DFT results

According to HSE06, ScAu₂LaO₄ (C2/m) has a crystallographic density Dx of 8.054 g/cm3, an average nearest-neighbor distance ⟨dNN⟩ of 2.070 Å, a lattice constant a of 12.15 Å, a b of 3.552 Å, a unit-cell parameter c of 6.211 Å and a cell angle beta (conventional cell) of 99.21 degrees.